DFT results

PET-OMat-S (machine-learned potential) gives cadmium chromium aluminum oxide (Cd2CrAl3O8) (space group R-3m, No. 166) a bulk modulus of 170 GPa.

r2SCAN+rVV10 gives titanium tantalum sulfide (Ti2TaS6) (space group C2/m, No. 12) a mean distance from the Ti site to its 6 nearest neighbours of 2.430 Å.

MGGAC predicts that SrVAsO6 (space group P312, No. 149) (remark: doubtful) has a hole mass (harmonic mean over directions) of 7.083 m_e.

r2SCAN+D3(BJ) gives SbPTe3 (space group C2/m, No. 12) a density of states within about 0.2 eV of the Fermi level of 0.057 states/eV per atom.

PBEsol predicts that lanthanum yttrium scandium oxide (LaY5Sc2O12) (space group P1, No. 1) (P = 6 GPa) has an onset of strong absorption (10 per μm) of 4.910 eV, a reflectance at 589 nm of 13.53 %, a refractive index at 589 nm of 2.164, an extinction coefficient at 589 nm of 0.000, a refractive index at 193 nm of 2.595 and an extinction coefficient at 193 nm of 1.133.

LDA predicts that InAl5P2As4 (space group P3m1, No. 156) (P = 1 GPa) has a hole mass (harmonic mean over directions) of 0.269 m_e.

r²SCAN predicts that Mn3Fe9Co2Ni (space group Cm) has a calculated band gap of 0.00 eV.

PBEsol+DMFT predicts that 2H-NbS2 (uniaxial [11-20] strain of +1%) has a largest lasting moment of a d shell in the paramagnet of 0.245 μB, a largest instantaneous moment of a d shell of 1.692 μB and a mass enhancement of the quasiparticles of 1.173.

LDA gives rubidium cesium niobium oxide (Rb2CsNbO4) (space group Ama2, No. 40) a hole mass (harmonic mean over directions) of 2.474 m_e.

r²SCAN predicts that potassium lithium tin chloride (KLiSn4Cl10) (space group I422, No. 97) has a lattice constant a of 7.872 Å, a lattice constant c of 13.91 Å, a density of 3.372 g/cm³, a mean distance to the nearest neighbour of 2.706 Å, a shortest distance from Cl to its first shell of neighbours of 2.594 Å and a longest distance from Cl to its first shell of neighbours of 3.795 Å.

PET-OMat-S (machine-learned potential) predicts that the Zr-Co-Ga compound Zr4CoGa (space group P4/mcc, No. 124) has an elastic constant C11 of 153.7 GPa, an elastic constant C12 of 87.30 GPa, an elastic constant C13 of 64.62 GPa, an elastic constant C33 of 142.4 GPa and an elastic constant C44 of 41.25 GPa.

MACE-MPA-0 (machine-learned potential) gives Co3Pt2Cu (space group C2/m) (remark: without LO-TO splitting) a top optical phonon of 223 cm-1.

HSE06 gives the Ti-Nb compound TiNb11 (space group Cmmm, No. 65) (uniaxial [100] strain of -3%) a volume of 17.8 Å³/atom.

r²SCAN predicts that the Mn-Fe-Zn compound MnFeZn2 (space group I4/mmm, No. 139) (P = 3 GPa) has a net moment of 1.44 μB/atom.

r²SCAN gives the Ti-Sn compound Ti3Sn (space group Cmcm, No. 63) a density of states within about 0.2 eV of the Fermi level of 0.889 states/eV per atom.

PBEsol predicts that NaC9H7O7 (space group P-1, No. 2) (uniaxial [001] strain of -1%) (remark: without LO-TO splitting) has a top optical phonon of 3357 cm-1.